Computed values

otherwise H-covered InN(000-1), reaction CH3* → CH3(g) (desorption of a radical) at a surface N atom, H on three top atoms in four, a neighbouring N bears H, 1.30 nm² cell
functional: r2SCAN+rVV10
length of the N-C bond before it breaks: 1.49 Å